Formula & Symmetry & Case & Method & Net magnetic moment [μB per atom] \\
\hline
calcium manganese fluoride CaMnF6 & C2/m, no. 12 & (010) facet, 8.6 Å film & r2SCAN & 0.38 \\
intermetallic Co3NiCu2(11-20) surface & P-6m2, no. 187 & 7.4 Å film & r2SCAN & 1.02 \\
barium chromium sulfide BaCrS2 & P4/nmm, no. 129 & (001) facet, 9.0 Å film & PBEsol & 0.98 \\
Cs2RuF2Br4 & I4/mmm, no. 139 & - & HSE06 & 0.22 \\
vanadium molybdenum tin telluride VMoSn3Te10 & Cm, no. 8 & - & HSE06 & 0.16 \\
rubidium chromium selenide RbCrSe2 & R3m, no. 160 & (11-20) facet, 7.6 Å film & r2SCAN & 0.75 \\
europium platinum germanide EuPtGe3 & I4mm, no. 107 & (100) facet, 8.9 Å film & PBEsol & 1.36 \\
intermetallic RhCo3Pt & - & (11-20) thin film, about 8 Å thick, with Ir for the outermost Rh & HSE06 & 1.43 \\